First-principles data

| Crystal | Space group | Case | Method | Remark | Result |
|---|---|---|---|---|---|
| monoclinic HfO2 | P21/c | In on Hf's site next to Sn on Hf's site, charge 0, spin 1/2, about C1 symmetry, nucleus: Sn with 7 O at 2.03 to 2.44 Å, part of the defect, 5.22 Å from the atom with the most spin | DD-PBE0 on HSE06 geometries | a lower, rearranged state exists | N↑ − N↓ in the atom's Voronoi cell 0.000 electrons |
| alpha-quartz SiO2 | - | complex of the Cu interstitial and Ge at the Si position, charge 0, spin 1/2, about C1 symmetry, nucleus: Ge with 4 O at 1.76 to 2.09 Å and 1 Cu at 2.33 Å, part of the defect, 2.33 Å from the atom with the most spin | r2SCAN on HSE06 geometries | this charge is never the stable one; the isotropic part lacks core polarization | isotropic ⁷³Ge hyperfine constant -403 MHz; ⁷³Ge axial hyperfine parameter b (defined by A∥ = a + 2b) -9.31 MHz |